[r²SCAN] Y2Ir3Ga intermetallic [P63/mmc], neutral yttrium-site vacancy (VY), 36-atom cell, from the pure elements: E_form = 3.16 eV
[r2SCAN+SOC] zirconium aluminum sulfide Zr3AlS [Cmcm], neutral aluminum antisite on the zirconium site (AlZr) (15-fold site), 30-atom cell: D(E) averaged from about 0.4 eV below to about 0.4 eV above E_F = 0.595 states/eV per atom
[r2SCAN+rVV10] Mg8Pd2Sn3 intermetallic [Cmmm], (100) facet, 4.3 Å film: theoretical band gap = 0.00 eV
[HSEsol] MgCd3Se2Te2 [P3m1], sulfur atom occupying a selenium lattice site (SSe) (site 1 of 4), 1 in 12: theoretical widest band gap in the vicinity of the Fermi level = 1.102 eV, theoretical energy of the lowest unoccupied state relative to the highest occupied state = 1.102 eV